Simulation summary

formula & symmetry & theory & remark & result \\
\hline
Ga$_2$AsP(100) (P$\bar{4}$m2) [zincblende (110)]/Ga$_2$O$_3$(100) (C2/m) heterojunction & - & r²SCAN+rVV10 with HSE06 band edges & - & VBM of Ga$_2$AsP relative to Ga$_2$O$_3$ 2.96 eV; CBM of Ga$_2$AsP relative to Ga$_2$O$_3$ 0.547 eV \\
BeO(10$\bar{1}$0)/Cr(110) interface & - & r²SCAN+rVV10 with HSE06 band edges & - & n-type barrier height 5.04 eV \\
wurtzite-stannite copper cadmium germanium sulfide & - & r²SCAN & - & electronic contribution to the dielectric constant from r2SCAN 7.82 \\
film of TiC(100) (Fm$\bar{3}$m) on Mg$_2$Sn(110) (Fm$\bar{3}$m) & - & r²SCAN+rVV10 & this method failed a lab check: work of separation & ideal work of separation (W$_{sep}$) 1.48 J/m2 \\
film of Sr$_2$Ru$_3$O$_{10}$(10$\bar{1}$) (C2/m) on BaTiO$_3$(100) (P4mm) & - & r²SCAN+rVV10 & this method failed a lab check: work of separation & ideal work of separation (W$_{sep}$) 1.73 J/m2 \\
ordered Mg$_{0.2}$Zn$_{0.8}$Se & P3m1, #156 & r²SCAN & - & calculated bandgap 1.99 eV \\
film of LuNbO$_4$(010) (C2/c) on LaBO$_3$(101) (Pnma) & - & r²SCAN+rVV10 & - & ideal work of separation (W$_{sep}$) 1.19 J/m2; closest atomic contact across the interface 2.23 Å; interfacial dipole 2.10 eV \\
I41/amd Sn(100) on P63/mmc Hf(10-11) & - & r²SCAN+rVV10 & - & ideal work of separation (W$_{sep}$) 3.09 J/m2; closest atomic contact across the interface 2.98 Å; work function difference (Sn minus Hf) 0.146 eV \\
NaErS$_2$(10$\bar{1}$4) (R$\bar{3}$m)/Ge(100) (Fd$\bar{3}$m) heterojunction & - & r²SCAN+rVV10 with HSE06 band edges & 4f levels left out & VBM of NaErS$_2$ relative to Ge -2.63 eV; CBM of NaErS$_2$ relative to Ge -0.159 eV \\
film of VFeSb(110) (F$\bar{4}$3m) on PbI$_2$(0001) (P6$_3$mc) [4H polytype] & - & r²SCAN+rVV10 & - & ideal work of separation (W$_{sep}$) 0.784 J/m2; closest atomic contact across the interface 2.55 Å; interfacial dipole -0.0623 eV \\
Fm-3m Co2MnGe(110) on Fm-3m Ir(110) & - & r²SCAN+rVV10 & - & ideal work of separation (W$_{sep}$) 4.79 J/m2; closest atomic contact across the interface 2.50 Å; work function difference (Co$_2$MnGe minus Ir) -0.415 eV \\
PtTeS/MoTe$_2$ heterobilayer & - & r²SCAN+rVV10 with HSE06 band edges & unreliable, as it has next to no gap; this method failed a lab check: barrier for holes & VBM of MoTe$_2$ relative to PtTeS 1.02 eV \\
polar orthorhombic hafnia-type HfO$_2$(210)/Cu(111) interface & - & r²SCAN+rVV10 & - & interfacial separation 1.82 Å \\
GaAsSb (Sb fraction 0.9375)/AlAsSb (Sb fraction 0.6875) heterostructure (substrate: In$_{0.875}$Ga$_{0.125}$As(110)) & - & HSE06+SOC & - & CBM of AlAs$_{0.3125}$Sb$_{0.6875}$ relative to GaAs$_{0.0625}$Sb$_{0.9375}$ 0.274 eV; VBM of GaAs$_{0.0625}$Sb$_{0.9375}$ relative to AlAs$_{0.3125}$Sb$_{0.6875}$ 0.623 eV; calculated band gap E$_g$ of GaAs$_{0.0625}$Sb$_{0.9375}$ 0.611 eV; calculated band gap E$_g$ of AlAs$_{0.3125}$Sb$_{0.6875}$ 1.51 eV \\
film of K(110) (Im$\bar{3}$m) on BaWO$_4$(112) (I4$_1$/a) & - & r²SCAN+rVV10 & this method failed a lab check: work of separation & ideal work of separation (W$_{sep}$) 0.444 J/m2 \\
film of C(0001) (P6$_3$/mmc) on MgSe(100) (Fm$\bar{3}$m) & - & r²SCAN+rVV10 & - & closest atomic contact across the interface 3.62 Å; interfacial dipole -0.296 eV \\